Computed values

A surface O atom (bonded to H and Si, and to Al of the adsorbate; donating an H bond to O; 0.1 Å below the adsorbate-free surface's top heavy atom) beside intact adsorbed AlCl3 on α-cristobalite SiO2(101) surface with 4.9 single silanol groups per nm² (coverage 0.61 per nm²) was studied in PBEsol ΔSCF on r2SCAN+rVV10 geometries (remark: its lab check passed, but had no case like this), where its O 1s core-level binding energy (CLBE, from the surface's pre-adsorption vacuum level, aligned to one measured peak) equals 539.88 eV and its EB(O 1s) − EB(substrate O 1s) equals 1.94 eV.